Simulation summary

Crystal; Space group; Theory; B_0 [GPa]
ScCr2AlO6; R3; LDA+U; 237
ZrIr6Al; P4/mmm; HSE06; 305
orthorhombic Pt4IrCo; Cmmm; MACE-MPA-0 (machine-learned potential); 265
Ir2Co3; I4/mmm; PET-OMat-S (machine-learned potential); 223
RbTlHg2Sb2; P-3m1; MACE-MPA-0+D3(BJ) (machine-learned potential); 27
tetragonal Ga2Rh4CrCd; P4/mmm; r2SCAN; 195
trigonal ZrFr2H6; P-3m1; HSE06; 11
trigonal NaCsFrSb; P-3m1; PET-MAD-S 1.6+D3(BJ) (machine-learned potential); 13
monoclinic CoTeBr; P2_1/m; rev-vdW-DF2; 35
rhombohedral Zr2TiV2N5; R3m; MACE-MPA-0 (machine-learned potential); 231
tetragonal ordered TiPdCuGa0.5Al0.25In0.25; I-42m; PET-OMAD-S (machine-learned potential); 144
rhombohedral Sn6AuCu; R-3; SevenNet-0 (machine-learned potential); 57